DFT results

Compound; Case; Method; r_min(In–Se) [Å]
In adatom on a free-standing 1T-HfSe2 monolayer with a nearest-neighbour Se divacancy across the layer, one vacancy in the top and one in the bottom face; at its adsorption site; r²SCAN+rVV10; 3.22